Calculations on Na₃Ni₂GaO₆ (space group C2/m) with r2SCAN+U shifted to the HSE06 gap yield a refractive index extrapolated to infinite wavelength of 2.10, an ε_∞ of 4.43, a real refractive index (589 nm) of 2.26, a long-wavelength birefringence of 0.455, a Δn at 589 nm of 0.588 and an energy at which direct absorption first reaches 1 per micrometre of 2.45 eV.
Calculations on C₁₀H₁₄ClN₃O₂ (space group Cc) with r2SCAN+rVV10 shifted to the HSE06 gap yield a refractive index extrapolated to infinite wavelength of 1.81, an ε_∞ of 3.27, a real refractive index (589 nm) of 1.88, a long-wavelength birefringence of 0.483, a Δn at 589 nm of 0.588 and an Abbe number of 14.
With r2SCAN+rVV10 shifted to the HSE06 gap, we obtain for K₂P₂S₆ (space group Immm) a refractive index extrapolated to infinite wavelength of 2.11, an ε_∞ of 4.44, a real refractive index (589 nm) of 2.21, a long-wavelength birefringence of 0.208, a Δn at 589 nm of 0.259 and an energy at which direct absorption first reaches 1 per micrometre of 2.91 eV.
Calculations on K₂Na₂Eu₄Nb₂O₁₃ (space group C2/c) with r2SCAN shifted to the HSE06 gap yield a refractive index extrapolated to infinite wavelength of 1.88, an ε_∞ of 3.52, a real refractive index (589 nm) of 1.92, a long-wavelength birefringence of 0.028, a Δn at 589 nm of 0.038 and an Abbe number of 21.